rutile ZnF2 (P42/mnm, #136) by evGW0 from r2SCAN -> evGW0 direct band gap 8.68 eV; vs measured: band gap 7.0 eV
neodymium ruthenium phosphide (NdRu2P2) (I4/mmm, #139) by r2SCAN -> cell volume per atom 17 Å3/atom
thulium molybdenum sulfide (TmMo6S8) (R-3, #148) by r2SCAN -> shear modulus 46 GPa, Young's modulus 120 GPa
copper sulfide (Cu3S8) (R-3, #148) by r2SCAN+rVV10 -> density ρ 3.96 g/cm^3, energy above the convex hull of competing phases 80 meV/atom, cohesive energy 3.46 eV per atom, total DOS at the Fermi energy 0.66 per eV per atom
KAlSi3CS6 (R3m) by evGW0 -> calculated band gap Eg 3.6 eV
Al13Gd9Ca3Si7O44N4 (C2, #5) by r2SCAN -> shear modulus 110 GPa, Young's modulus 274 GPa
Ca5Ge2Se2S5 (P21/m, #11) by r2SCAN -> cell volume per atom 23 Å3/atom
lead oxide (Pb3O4) (P42/mbc, #135) by r2SCAN+rVV10 -> net magnetic moment μ 0.0 μ_B/atom
beta-TeO2, Sb substitutional on Te by the study of a defect (r2SCAN+rVV10, against HSE06's band edges, with one trapped carrier's self-interaction removed) -> defect formation energy for a midgap Fermi level, minimized over the allowed atomic chemical potentials 0.86 eV
CsNaSe2 (P63/mmc), (0001) surface by band alignment in G0W0 (on r2SCAN's bands) -> G₀W₀ ionisation potential (IP) 4.38 eV, electron affinity from one-shot GW 1.72 eV
ZnLa4O4TeSe2 (I-4m2, #119) by r2SCAN -> shear modulus 39 GPa, Young's modulus 98 GPa
cobalt gallium germanide (Co4Ga3Ge) (Im-3m, #229) by r2SCAN -> formation energy per atom -0.1 eV per atom
bismuth selenide (BiSe) (Cmcm, #63), (110) slab by r2SCAN+D4 -> surface energy 0.2 J/m²
Ta4Mg3O12F2 (P3, #143) by r2SCAN -> cell volume per atom 12 Å3/atom
niobium iron silicide (Nb4Fe5Si3) (R-3m, #166) by r2SCAN -> cell volume per atom 13 Å3/atom
Dy6Ge2SiS14 (P3, #143) by r2SCAN -> density ρ 5.48 g/cm^3